First-principles data

When the 189Os Mössbauer spectrum of ScOs3B4 (Cmcm) is calculated with DFT (r2SCAN), the average isomer shift relative to a ¹⁸⁹Ir source is 0.05 mm/s.